DFT results

Task: estimate the r²SCAN result for O4 W1 Y1 (I4₁/a) (at a pressure of 9 GPa).
Answer: cell parameter a 5.140 Å, cell length c 10.64 Å, calculated density 7.958 g/cm3, average nearest-neighbor distance 1.926 Å, d_min(W–first shell) 1.860 Å and d_max from W to its first coordination shell 1.860 Å

Q: What does r²SCAN give for Ti3MoAl2 (Cmmm) (+1.5% biaxial strain in the (100) plane)?
A: The cell parameter a is 4.486 Å, the cell parameter along the b axis is 13.78 Å, the cell length c is 6.333 Å, the calculated density is 4.980 g/cm3, the average nearest-neighbor distance is 2.723 Å and the d_min(Mo–first shell) is 2.701 Å.